DFT results

At the SevenNet-0 (machine-learned potential) level, rhombohedral ordered Na0.5Li0.5NbO3 [R3] shows a ΔH_mix relative to LiNbO3 (R3c) and NaNbO3 (R3c) of 12.68 meV/atom.